{"formula": "Nb4NiInC2", "sg": "P-6m2", "xc": "r2SCAN", "unsigned quadrupole coupling constant (QCC) of In [MHz]": 379, "highest nuclear quadrupole resonance frequency of indium [MHz]": 63.1, "electric field gradient (EFG) Vzz at carbon nuclei [×10²¹ V/m²]": 0.01}
{"formula": "Y4Cu3Ga", "sg": "R-3m", "xc": "r2SCAN", "electric field gradient (EFG) Vzz at gallium nuclei [×10²¹ V/m²]": -1.23, "quadrupole asymmetry parameter for gallium": 0.00, "unsigned quadrupole coupling constant (QCC) of Ga [MHz]": 5.08, "highest nuclear quadrupole resonance frequency of gallium [MHz]": 2.54}
{"formula": "RbInSe2", "sg": "C2/c", "xc": "r²SCAN+rVV10 shifted to the HSE06 gap", "n(589 nm, E ⊥ ab)": 2.31, "na(589 nm)": 2.37, "refractive index at 589 nm for light polarized along b": 2.37}
{"formula": "Li4Tl3Pb", "sg": "I4/mmm", "xc": "r2SCAN", "product of resistivity and electron mean free path along the least favourable axis [×10⁻¹⁶ Ω m²]": 12.2}